Simulation summary

[DFT-PBEsol] MgCd2ZnO4 (Cm): shortest bond length from Zn to its first coordination sphere = 1.949 Å, longest Zn bond length in the first coordination shell = 2.041 Å
[DFT-PBEsol] CaMgZn4As4 (P2/m): shortest bond length from Zn to its first coordination sphere = 2.478 Å, longest Zn bond length in the first coordination shell = 2.923 Å
[DFT-PBE] zinc metatitanate (No. 33), +3% (001) biaxial strain, out-of-plane dimension fixed (remark: doubtful): shortest bond length from Zn to its first coordination sphere = 2.001 Å, longest Zn bond length in the first coordination shell = 2.138 Å
[DFT-PBEsol] ordered ZnSi0.5Ge0.5N2 (No. 7): shortest bond length from Zn to its first coordination sphere = 2.012 Å, longest Zn bond length in the first coordination shell = 2.050 Å
[DFT-PBEsol] ordered Mg0.5Cd0.25Zn0.25O (No. 6): shortest bond length from Zn to its first coordination sphere = 1.962 Å, longest Zn bond length in the first coordination shell = 2.013 Å
[DFT (LDA)] MgZn2S3 (No. 9): shortest bond length from Zn to its first coordination sphere = 2.295 Å, longest Zn bond length in the first coordination shell = 2.312 Å
[DFT-PBE] Cd2HgZn2S5 (Cm): shortest bond length from Zn to its first coordination sphere = 2.353 Å, longest Zn bond length in the first coordination shell = 2.400 Å
[DFT (LDA)] CdZnV2O7 (No. 5): shortest bond length from Zn to its first coordination sphere = 2.038 Å, longest Zn bond length in the first coordination shell = 2.138 Å
[DFT-PBEsol] NaZnO4 (No. 10): shortest bond length from Zn to its first coordination sphere = 2.090 Å, longest Zn bond length in the first coordination shell = 2.099 Å
[DFT-PBE] ordered Mg0.5Zn0.5O (No. 8): shortest bond length from Zn to its first coordination sphere = 1.998 Å, longest Zn bond length in the first coordination shell = 2.026 Å
[DFT (r2SCAN)] ordered Cd0.5Zn0.5Se0.75Te0.25 (No. 8): shortest bond length from Zn to its first coordination sphere = 2.491 Å, longest Zn bond length in the first coordination shell = 2.598 Å
[DFT-PBEsol] Be2MgZn2O5 (No. 8): shortest bond length from Zn to its first coordination sphere = 1.938 Å, longest Zn bond length in the first coordination shell = 1.967 Å
[DFT-PBEsol] Cu3Zn2Al5 (No. 8): shortest bond length from Zn to its first coordination sphere = 2.480 Å, longest Zn bond length in the first coordination shell = 2.776 Å
[DFT-PBEsol] ordered Hg0.2Zn0.8S0.6Se0.4 (No. 8): shortest bond length from Zn to its first coordination sphere = 2.313 Å, longest Zn bond length in the first coordination shell = 2.441 Å
[DFT-PBE] ordered Mg0.5Zn0.5SiN2 (No. 7): shortest bond length from Zn to its first coordination sphere = 2.066 Å, longest Zn bond length in the first coordination shell = 2.100 Å
[DFT (LDA)] ZnSnO3 (C2/m): shortest bond length from Zn to its first coordination sphere = 1.895 Å, longest Zn bond length in the first coordination shell = 1.982 Å